Computed values

ordered Hf0.75Zr0.25O2 (P-42m), neutral hafnium vacancy (site 2 of 2), simulation box of 24 atoms / PBE / net spin moment of the cell 4 μB / largest spin moment on one atom 0.560 μB
β-gallium oxide, mercury atom occupying a gallium lattice site (4-fold site), doped with 25% mercury / r²SCAN+D3(BJ) / net spin moment of the cell 1 μB / largest spin moment on one atom 0.344 μB
FeCl3, Zr substituting for Fe in a sheet, 1 in 8 / LAK (remark: doubtful: the moment doesn't fit the electron count, so bands are partly filled on this k-mesh) / net spin moment of the cell 5.004 μB / largest spin moment on one atom 4.021 μB
SnSSe (P63mc), arsenic atom occupying a selenium lattice site, biaxially strained by +0.75% in the ordered crystal's own (0001) plane, 1 out of 8 / LDA (remark: doubtful: the moment doesn't fit the electron count, so bands are partly filled on this k-mesh) / net spin moment of the cell 0.715 μB / largest spin moment on one atom 0.120 μB
β-silicon nitride, sulfur atom occupying a nitrogen lattice site (site 1 of 2), substitution level 1/24 / PBE / net spin moment of the cell 1 μB / largest spin moment on one atom 0.039 μB
Ba2SrTi3O9 (Pm), neutral Ba vacancy (site 1 of 2), 30-atom cell / r²SCAN+D3(BJ)-ATM / net spin moment of the cell 1.985 μB / largest spin moment on one atom 0.238 μB
ScAlN2 (Pmn21), neutral Sc vacancy, 32-atom cell / r2SCAN / net spin moment of the cell 3 μB / largest spin moment on one atom 0.542 μB
sodium manganese oxide (Na2Mn3O7) (P-1), nitrogen atom occupying an oxygen lattice site (site 5 of 7), substitution level 1/14 / r2SCAN / net spin moment of the cell 17 μB / largest spin moment on one atom 2.847 μB
lithium beryllium arsenide (LiBeAs) (P4/nmm), selenium atom occupying an arsenic lattice site, substitution level 1/8 / mBJ (remark: doubtful) / net spin moment of the cell 0.035 μB / largest spin moment on one atom 0.001 μB
ordered Sn0.5Si0.5O2 (C2221), fluorine atom occupying an oxygen lattice site (site 1 of 2), substitution level 1/16 / r2SCAN / net spin moment of the cell 1 μB / largest spin moment on one atom 0.115 μB
sodium tetrafluoroaurate (NaAuF4) (I4/mcm), neutral fluorine vacancy, simulation box of 24 atoms / PBE (remark: doubtful) / net spin moment of the cell 1 μB
matlockite-type SrFCl (P4/nmm), O substituting for F, 25% O / r2SCAN / net spin moment of the cell 1 μB / largest spin moment on one atom 0.693 μB
B4SbP3 (P-43m), neutral boron vacancy, simulation box of 32 atoms / PBE+D3 (remark: doubtful) / net spin moment of the cell 0.018 μB / largest spin moment on one atom 0.001 μB
cobalt zinc telluride (CoZnTe2) (P-4m2), neutral tellurium vacancy, biaxially strained by +3% in the (001) plane, cell of 32 atoms / r2SCAN / net spin moment of the cell 0.000 μB / largest spin moment on one atom 2.103 μB
ordered Mg0.5Hg0.5S (R3m), arsenic atom occupying a sulfur lattice site (next to 1 Hg and 3 Mg), substitution level 1/14 / r2SCAN (remark: doubtful) / net spin moment of the cell 0.948 μB
cadmium zinc oxide (CdZn2O3) (Cm), manganese atom occupying a zinc lattice site (site 4 of 4), doped with 12.5% manganese / r2SCAN / net spin moment of the cell 4.926 μB / largest spin moment on one atom 4.357 μB
ReNCl4 (I4), neutral Cl-on-N antisite, 24-atom cell / LDA (remark: doubtful: the moment doesn't fit the electron count, so bands are partly filled on this k-mesh) / net spin moment of the cell 1.273 μB / largest spin moment on one atom 0.303 μB
MnZn4Se5 (R3m), Br substituting for Se (site 1 of 5), 20% Br / r2SCAN / net spin moment of the cell 4.049 μB / largest spin moment on one atom 4.090 μB
ordered Ge1.5Si1.5N4 (Imm2), boron atom occupying a germanium lattice site (6-fold site), substitution level 1/6 / r2SCAN / net spin moment of the cell 0.999 μB / largest spin moment on one atom 0.195 μB
beta-gallium selenide (P63/mmc), cadmium atom occupying a gallium lattice site, substitution level 1/16 / LDA (remark: doubtful: the moment doesn't fit the electron count, so bands are partly filled on this k-mesh) / net spin moment of the cell 0.524 μB / largest spin moment on one atom 0.030 μB
KSrCO3F (Amm2), Bi substituting for Sr, under +2% of biaxial strain in the (11-20) plane, 1 in 4 / LDA / net spin moment of the cell 1 μB / largest spin moment on one atom 0.296 μB
BaClBr (P4/nmm), neutral copper interstitial, simulation box of 24 atoms / PBE / net spin moment of the cell 0.929 μB / largest spin moment on one atom 0.246 μB
scandium oxide (Sc2O3) (C2/m), nitrogen atom occupying an oxygen lattice site (4-fold site), substitution level 1/18 / LDA / net spin moment of the cell 1 μB / largest spin moment on one atom 0.786 μB
chalcopyrite copper aluminum diselenide, neutral copper on the aluminum site, simulation box of 32 atoms / r²SCAN+rVV10 (remark: doubtful: the moment doesn't fit the electron count, so bands are partly filled on this k-mesh) / net spin moment of the cell 0.581 μB / largest spin moment on one atom 0.059 μB
magnesium cadmium zinc oxide (Mg3CdZn2O6) (P3m1), nitrogen atom occupying an oxygen lattice site (site 2 of 6), doped with 16.7% nitrogen / PBEsol (remark: doubtful) / net spin moment of the cell 0.300 μB / largest spin moment on one atom 0.200 μB
hexagonal InGaO3 (P63/mmc), neutral gallium vacancy, simulation box of 30 atoms / PBEsol / net spin moment of the cell 2.999 μB / largest spin moment on one atom 0.423 μB
ordered MoS1.5Se0.5 (P-3m1), neutral molybdenum vacancy (next to 3 S and 3 Se), simulation box of 36 atoms / PBE+D3(BJ) (remark: doubtful) / net spin moment of the cell 0.233 μB / largest spin moment on one atom 0.076 μB
copper cadmium titanium sulfide (Cu2CdTiS4) (I-42m), neutral titanium self-interstitial, simulation box of 32 atoms / PBEsol (remark: doubtful: the moment doesn't fit the electron count, so bands are partly filled on this k-mesh) / net spin moment of the cell 1.704 μB / largest spin moment on one atom 0.399 μB
gamma-magnesium orthosilicate, indium atom occupying a silicon lattice site, substitution level 1/4 / PBEsol / net spin moment of the cell 0.999 μB / largest spin moment on one atom 0.157 μB
K3BaSe2Cl (P4/mmm), neutral K interstitial, 28-atom cell / HSE06 (remark: doubtful) / net spin moment of the cell 1 μB
MoPO5 (P4/n), neutral phosphorus on the molybdenum site, simulation box of 28 atoms / r2SCAN / net spin moment of the cell 3 μB / largest spin moment on one atom 0.891 μB
gamma-magnesium orthogermanate, neutral magnesium vacancy, simulation box of 28 atoms / PBEsol / net spin moment of the cell 2 μB / largest spin moment on one atom 0.266 μB